DFT results

CrPt<sub>5</sub> (110) surface in P4/mmm, tetragonal, 5.7 Å thin film / GGA-PBEsol (remark: doubtful) / DOS near E<sub>F</sub> (about ±0.2 eV): 1.338 states/eV per atom / degree of spin polarisation around E<sub>F</sub>: 6.90 % / maximum local spin moment: 2.795 μ_B